monoclinic La6AsSe5 (C2/m); r2SCAN+rVV10; DOS at the Fermi level: 0.54 per eV per atom
rhombohedral Sc3Hf3NbN8 (R-3m); DFT-r2SCAN; DOS at the Fermi level: 0.16 per eV per atom
rhombohedral YSc2Rh4Zn (R-3m); DFT-r2SCAN; DOS at the Fermi level: 0.27 per eV per atom
rhombohedral La2Mg16In (R3m); DFT-r2SCAN; DOS at the Fermi level: 0.29 per eV per atom
orthorhombic Sc8Mg (Fmmm); DFT-r2SCAN; DOS at the Fermi level: 0.75 per eV per atom
tetragonal Ti2NiPd9 (P4/mmm); DFT-r2SCAN; DOS at the Fermi level: 0.54 per eV per atom
orthorhombic Cu2Au8Sn (Cmmm); DFT-r2SCAN; DOS at the Fermi level: 0.29 per eV per atom
monoclinic LaCuAl (P21/c); DFT-r2SCAN; DOS at the Fermi level: 0.74 per eV per atom
monoclinic La6AgTe5 (C2/m); r2SCAN+rVV10; DOS at the Fermi level: 0.59 per eV per atom
CaAu6Zn4 (P-6m2); DFT-r2SCAN; DOS at the Fermi level: 0.35 per eV per atom
monoclinic Pd5Pt2 (C2/m); DFT-r2SCAN; DOS at the Fermi level: 1.41 per eV per atom
monoclinic SrPtSn2 (P21/m); DFT-r2SCAN; DOS at the Fermi level: 0.40 per eV per atom
orthorhombic Ti3VZn2 (Cmmm); DFT-r2SCAN; DOS at the Fermi level: 0.53 per eV per atom
rhombohedral ScTa2Fe9 (R-3m); DFT-r2SCAN; DOS at the Fermi level: 0.47 per eV per atom
cubic MgNiRhZn (F-43m); DFT-r2SCAN; DOS at the Fermi level: 0.41 per eV per atom
orthorhombic V6CrGa (Amm2); DFT-r2SCAN; DOS at the Fermi level: 1.10 per eV per atom